DFT results

According to r²SCAN, Rb₂Te₅ (C2/m, No. 12) has a high-frequency dielectric constant of 11.83.